Calculated properties

[r2SCAN] MgAu2Zn [P4/mmm]: resistivity times mean free path, ρλ (along c) = 8.664 10⁻¹⁶ Ω m²
[r2SCAN] VMo4 [R-3m]: resistivity times mean free path, ρλ (along c) = 7.609 10⁻¹⁶ Ω m²
[PBEsol] BaLaSi2Ge2 [P-3m1]: resistivity times mean free path, ρλ (along c) = 26.31 10⁻¹⁶ Ω m²
[PBEsol] SrRhP [P63/mmc] (remark: doubtful): resistivity times mean free path, ρλ (along c) = 80.02 10⁻¹⁶ Ω m²